Simulation summary

Nb<sub>4</sub>FeMnO<sub>12</sub> (space group No. 18)
functional: r2SCAN+U
volume: 12 Å³ per atom

chalcopyrite LiInTe2 (space group I-42d)
functional: r2SCAN+rVV10
volume: 33 Å³ per atom

Th2OsSn (space group P4/mmm)
functional: r2SCAN+rVV10
volume: 25 Å³ per atom

Zn<sub>2</sub>La<sub>3</sub>Ge<sub>2</sub> (space group No. 71), no spin
functional: DFT (r2SCAN)
volume: 25 Å³ per atom

PtY<sub>2</sub>La (space group No. 62), no spin
functional: DFT (r2SCAN)
volume: 29 Å³ per atom

HgZnSi2P4 (space group I-4)
functional: hybrid DFT (HSE06)
volume: 20 Å³ per atom

CrCuTeO<sub>6</sub> (space group No. 102)
functional: DFT (r2SCAN)
volume: 10 Å³ per atom

In<sub>2</sub>Rb<sub>2</sub>As<sub>2</sub>O (space group No. 12)
functional: r2SCAN+rVV10
volume: 27 Å³ per atom